Computed values

Task: estimate the HSE06 result for MgCdZn2Se4 in I-42m, #121.
Answer: net moment 0.00 μB per atom

Q: What does r²SCAN give for Mn4FeGa in C2/m, #12?
A: The shear modulus is 72 GPa and the Young's modulus is 173 GPa.